Computed values

We ran WC on the (100) face of AlInCu2Te4 [#121] (12.2 Å thick layer) and found that its ionization energy is 4.36 eV. We ran PBEsol+D3(BJ) on the (010) face of AlInPSb [#9] (17.0 Å thick layer) and found that its ionization energy is 4.86 eV. When the (001) surface of BaTiO3 [P21/m] (12.6 Å film) is calculated with HISS, the ionization energy is 6.76 eV. We ran HLE16 on the (010) face of CuBSe2 [#33] (7.3 Å thick layer) and found that its ionization energy is 6.71 eV. When the (001) face of SnCdGe2O6 [#15] (10.5 Å thick layer) is calculated with DFT (PBEsol), the ionization energy is 5.68 eV. We ran DFT (PBEsol) on the (010) face of GaCd2CuS4 [#8] (3.9 Å thick layer) and found that its ionization energy is 5.36 eV. We ran DFT (r2SCAN) on the (11-20) surface of MgZn2O3 [P-3m1] (9.0 Å film) and found that its ionization energy is 5.08 eV. We ran sX-LDA on the (001) face of RhSbS [#198] (12.0 Å thick layer) and found that its ionization energy is 5.38 eV. We ran DFT (LDA) on the (100) face of In2BaTe4 [#97] (12.7 Å thick layer) and found that its ionization energy is 5.61 eV. We ran hybrid DFT (HSE06) on the (001) face of MoYO3 [#62] (10.4 Å thick layer) (remark: not the ground state) and found that its ionization energy is 3.37 eV. When a two-dimensional crystal of zinc telluride [#166] (2 ML) is calculated with HSE06+D3, the ionization energy is 5.59 eV. Experimentally, ZnTe (phase not stated) has an ionisation energy of 5.76 eV (photothreshold). We ran BEEF-vdW on the (010) face of sodium gallate [#33] (7.2 Å thick layer) and found that its ionization energy is 6.06 eV. We ran r²SCAN+D3(BJ) on a sheet of CdCl2 [R-3m] (5 layers) and found that its ionization energy is 8.30 eV. We ran hybrid DFT (HSE06) on the (11-20) face of GaBN2 [#156] (5.7 Å thick layer) and found that its ionization energy is 5.86 eV. When the (100) surface of MgBeZn2O4 [I-42m] (6.6 Å film) is calculated with hybrid DFT (HSE06), the ionization energy is 7.18 eV. When a two-dimensional crystal of InSiTe3 [#12] (2 ML) is calculated with r²SCAN+D3(BJ), the ionization energy is 5.45 eV. When a two-dimensional crystal of MoWSSe3 [#11] (4 ML) is calculated with TM, the ionization energy is 4.88 eV. When the (100) face of ordered PbSe0.5Te0.5 [#31] (4.5 Å thick layer) is calculated with hybrid DFT (HSE06), the ionization energy is 5.11 eV. When a (001) film of CaPtH4 (about 10 Å thick (on the ordered crystal's own axes)) is calculated with hybrid DFT (HSE06), the ionization energy is 6.77 eV. When the (010) surface of Al2GaPAs2 [Imm2] (17.8 Å film) is calculated with DFT (r2SCAN), the ionization energy is 5.53 eV. When the (10-10) surface of Al3PAs2 [P63mc] (3.4 Å film) is calculated with DFT (PBEsol), the ionization energy is 5.65 eV. We ran DFT (r2SCAN) on a (010) film of SrWO4 (about 12 Å thick (on the ordered crystal's own axes), with S for the outermost O) and found that its ionization energy is 6.68 eV. We ran HISS on the (100) face of gamma-tellurium dioxide [#19] (10.7 Å thick layer) and found that its ionization energy is 7.86 eV. When a sheet of Ga2SeS [R3m] (2 layers) is calculated with HSE06@PBE (remark: doubtful), the ionization energy is 5.89 eV. We ran SCAN+rVV10 on the (10-10) surface of Sr2CdO3 [P-3m1] (9.2 Å film) and found that its ionization energy is 4.27 eV. When the (110) face of Rb2TeSe2 [#36] (12.7 Å thick layer) is calculated with DFT (r2SCAN), the ionization energy is 4.10 eV. When the (100) face of Zn2MgTe3 [#119] (10.9 Å thick layer) is calculated with WC, the ionization energy is 5.36 eV. When the (100) face of Sn4CdSe5 [#87] (9.3 Å thick layer) is calculated with DFT (r2SCAN), the ionization energy is 4.58 eV. We ran DFT (r2SCAN) on the (100) surface of Ba2SrB2O6 [C2/m] (8.5 Å film) and found that its ionization energy is 4.07 eV. When the (001) face of ordered Sr0.8Ca0.2O [#87] (7.6 Å thick layer) is calculated with N12-SX, the ionization energy is 4.29 eV. We ran DFT (PBEsol) on the (010) face of AlGaBAs3 [#8] (7.5 Å thick layer) and found that its ionization energy is 5.07 eV. When a two-dimensional crystal of InLiI4O12 is calculated with r²SCAN-L, the ionization energy is 7.02 eV.